Crystal	Symmetry	Case	Theory	Remark	Result
Sr2Ca4TeS5	C2, No. 5	-	r2SCAN meta-GGA	-	ρ 3.301 g/cm³; average nearest-neighbour interatomic distance 2.889 Å; a 7.276 Å; cell parameter along the b axis 12.59 Å; c-axis lattice parameter 7.263 Å; conventional unit-cell parameter β 109.5 degrees
ZrTi5N6	P-3m1	-	DFT (PBEsol)	-	enthalpy of formation -1.9 eV/atom
Ta3Os2RuFe3Zn3	Imm2	-	PET-OMat-S (machine-learned potential)	-	enthalpy of formation -0.1 eV/atom
Pb6SeTe5	C2/m, No. 12	-	TASK	doubtful	harmonic mean of the directional hole effective masses 0.133 m_e
Rh2Cu3	R-3m, No. 166	-	PBEsol+DMFT	-	maximum PM-phase persistent d-shell moment 0.295 Bohr magnetons; maximum equal-time d-shell moment 1.237 Bohr magnetons; quasiparticle mass enhancement 1.313
Mg4Zn3O7	I4/mmm	-	PET-OMat-S (machine-learned potential)	-	softest optical mode frequency at q = 0 (negative if unstable) 87.10 cm^-1; average lattice thermal conductivity at 300 K 7.532 W/(m K); in-plane (⊥ c) lattice thermal conductivity at 300 K 8.813 W/(m K); κ_l,avg (300 K, no isotope scattering) 7.646 W/(m K)
InGa3AlAs2Sb3	Cm, No. 8	-	r²SCAN+rVV10	-	mean atomic volume 27 A^3/atom
In3Al2Sb2As3	R3m, No. 160	uniaxial strain ∥ [1-100]: +2%	r2SCAN meta-GGA	-	computed band-gap energy 0.0 eV
hcp barium	P63/mmc, No. 194	relaxed from Cmcm	OFR2	-	density of states within about 0.2 eV of the Fermi energy 1.683 states/eV per atom; structural energy difference ΔE relative to the bcc phase 24.62 meV/atom
LaFeF6	Fm-3m	-	SCAN	-	computed band-gap energy 2.6 eV
Pt2PdAl	P4/mbm, No. 127	-	HSE06 hybrid DFT	-	computed band-gap energy 0.0 eV
GaAlN2	R3m, No. 160	-	r²SCAN+rVV10+SOC	-	mean atomic volume 11 A^3/atom